Computed values

We ran DFT-HSE06 on Ni$_{\mathrm{Al}}$ in wurtzite AlN in P6$_{3}$mc, #186 (charge -2, spin 1/2, about Cs symmetry, nucleus: Al with 4 N at 1.82 to 1.93 Å, 3.05 Å from the atom with the most spin) (remark: the isotropic part lacks core polarization) and found that its ²⁷Al Fermi contact coupling A$_{iso}$ is -2.54 MHz and its b(²⁷Al) = (A$_{∥}$ − A$_{iso}$)/2 is 0.81 MHz. When an O atom (bonded to 1 H at 0.96 Å, 2 Zn at 1.96 to 2.07 Å and 1 In at 2.21 Å; bonded to the added H; 2.9 Å into the amorphous InGaZn4O7 from the interface) at Mg on Zn's site with added H (charge +1; 2.2 Å into the amorphous InGaZn4O7 from the interface) in a stack of amorphous InGaZn$_{4}$O$_{7}$ capped with amorphous Al$_{2}$O$_{3}$ is calculated with PBEsol ΔSCF on HSE06 geometries (remark: atoms' shifts narrowly missed their lab check; one small model of the interface), the O 1s core-electron binding energy shift (ΔCEBE), zeroed at the interior average of the amorphous InGaZn$_{4}$O$_{7}$ film without the defect is 1.69 eV, the O 1s binding energy shift due to initial-state effects, relative to the line averaged over the interior of the amorphous InGaZn$_{4}$O$_{7}$ before the defect is introduced is 0.67 eV and the total minus initial-state O 1s BE shift, both measured from the mean line inside the amorphous InGaZn$_{4}$O$_{7}$ with the defect absent is 1.02 eV. We ran transition-state theory on r2SCAN+rVV10 on one F atom on free-standing graphene with a Stone-Wales defect (remark: not checked against measurements; bonds of the sheet break open; the atom probably desorbs more easily than it passes; rough, by a factor of ten or more; no tunnelling) and found that its log10 of the rate constant in s⁻¹ for crossing the barrier through the sheet from the landing site at 25 °C is -82.7, its log₁₀ of the TST pre-exponential factor in s⁻¹ for through-sheet crossing from the landing site, 25 °C is 12.2, its log10 of the rate constant in s⁻¹ for crossing the barrier through the sheet from the landing site at 400 °C is -29.7 and its log₁₀ of the TST pre-exponential factor in s⁻¹ for through-sheet crossing from the landing site, 400 °C is 12.3. When SiH$_{2}$Cl$_{2}$ adsorbed on the mixed nickel/silicon-terminated (111) face of NiSi already carrying 7.8 nickel adatoms per square nanometer (slab cell with a surface area of 1.16 nm²) is calculated with rev-vdW-DF2 (remark: a pose with a barely broken bond is lower; an adsorbed state may be short-lived; it may split as it lands), the minimum bond length from adsorbed-species chlorine to surface nickel is 2.57 Å, the minimum bond length from adsorbed-species silicon to surface nickel is 2.20 Å, the minimum bond length from adsorbed-species hydrogen to surface nickel is 1.55 Å, the largest Cl-Si bond length inside the adsorbate is 2.16 Å and the largest Si-H bond length inside the adsorbate is 1.78 Å. We ran PW6B95-D3(BJ)//ωB97X-D3(BJ) on the gas-phase reaction Rh(hfac)(CO)$_{2}$ + HI → RhI(CO)$_{2}$ + Hhfac (Hhfac: hexafluoroacetylacetone (enol), hfac: hexafluoroacetylacetonate) (remark: the same calculation in ωB97M-V missed its lab check on activation energies) and found that its enthalpy barrier at 298 K with respect to the free reactants on the singlet potential energy surface is 59.5 kJ/mol. When the band of the Mo-F stretch of F bonded to Al and Mo (the 3rd highest in wavenumber of 3 such; one mode per cell) at the reacting site after the step MoF6 → MoF5* + F* on adsorbate-free Al(111) (1.1 nm² per periodic cell) is calculated with rev-vdW-DF2 (remark: not checked against measurements; the product may have lower forms), the out-of-plane IR intensity per cell is 1.1 km/mol. When Be$_{\mathrm{C}}$ in 4H-SiC in P6$_{3}$mc, #186 (4H polytype, charge -1, spin 1/2, on the quasi-cubic site of C, about Cs symmetry, nucleus: Si with 4 C at 1.86 to 1.90 Å, 4.81 Å from the atom with the most spin, mean of 2 alike) is calculated with PBEsol on HSE06 geometries (remark: the isotropic part lacks core polarization), the Si-29 contact hyperfine constant is -8.52 MHz and the A$_{dip}$(²⁹Si) (A∥ = A$_{iso}$ + 2A_dip) is -1.09 MHz. When a surface Hf atom (bonded to 6 O, and to N of the adsorbate; 1.8 Å below the adsorbate-free surface's top heavy atom) beside intact adsorbed SiH3(NMe2) on hydroxyl-covered monoclinic HfO$_{2}$($\bar{1}$11) with OH densities of 2.3 nm⁻² (terminal) and 2.3 nm⁻² (bridging) (adsorbate coverage of 0.76 per nm²) is calculated with HSE06 ΔSCF on r2SCAN+rVV10 geometries (remark: its lab check passed, but had no case like this; less sure for a transition metal in a compound), the Hf 4f7/2 binding energy shift relative to the substrate peak is 0.12 eV.